* amorphous HfO2 with 6.7 OH per nm², reaction O-[C4H12NSi]* + HfCp(OMe)3 → O-Hf(C5H5)(OMe)2* + [C4H12NSi]OMe (HfCp(OMe)3 = (cyclopentadienyl)trimethoxohafnium) at a full inhibitor layer of bis(dimethylamino)dimethylsilane (bound by SiMe2(NMe2)2 + H* → SiC4H12N* + C2H7N; 1.7 per nm²), less one molecule per cell,, 1.19 nm² cell: r²SCAN+rVV10 (remark: one patch of a glass that a learned potential made) shorter reacting Si-O distance at the transition state 1.78 Å, longer of the two reacting Si-O distances at the TS 2.25 Å, shorter reacting Hf-O distance at the transition state 2.08 Å, longer of the two reacting Hf-O distances at the TS 2.21 Å
* amorphous SiO<sub>2</sub> film surface with an areal OH density of 4.1/nm², reaction O-[C5H13O2Si]* + Hf(OtBu)4 → O-Hf(OtBu)3* + [C5H13O2Si]OtBu (Hf(OtBu)4 = tetrakis(tert-butoxo)hafnium) at a full inhibitor layer of trimethoxy(propyl)silane (bound by Si(nPr)(OMe)3 + H* → SiC5H13O2* + CH4O; 2.8 per nm²), less one molecule per cell,, slab cell with a surface area of 1.45 nm²: r²SCAN+rVV10 (remark: an unconfirmed saddle; one patch of a glass that a learned potential made; the slab has a lower form) shorter reacting Si-O distance at the transition state 1.68 Å, longer of the two reacting Si-O distances at the TS 2.39 Å, shorter reacting Hf-O distance at the transition state 2.35 Å, longer of the two reacting Hf-O distances at the TS 2.50 Å
* amorphous TiO<sub>2</sub> film surface with an areal OH density of 4.1/nm², reaction O-[C5H13O2Si]* + MoO2Cl2 → O-MoOCl2(O[C5H13O2Si])* at a full inhibitor layer of trimethoxy(propyl)silane (bound by Si(nPr)(OMe)3 + H* → SiC5H13O2* + CH4O; 2.0 per nm²), slab cell with a surface area of 1.46 nm²: r²SCAN+rVV10 (remark: an unconfirmed saddle; one patch of a glass that a learned potential made) shorter reacting Si-O distance at the transition state 1.85 Å, longer of the two reacting Si-O distances at the TS 2.05 Å, reacting Mo-O distance at the transition state 2.03 Å
* (0001) surface of β-Si<sub>3</sub>N<sub>4</sub> with 6.0 OH and 6.0 NH groups per square nanometre, reaction O-[C3H9Si]* + MoO2Cl2 → O-MoOCl2(O[C3H9Si])* at a full inhibitor layer of (dimethylamino)trimethylsilane (bound by SiMe3(NMe2) + H* → SiC3H9* + C2H7N; 2.0 per nm²), slab cell with a surface area of 1.50 nm²: r²SCAN+rVV10 (remark: the slab has a lower form) shorter reacting Si-O distance at the transition state 1.77 Å, longer of the two reacting Si-O distances at the TS 2.48 Å, reacting Mo-O distance at the transition state 3.70 Å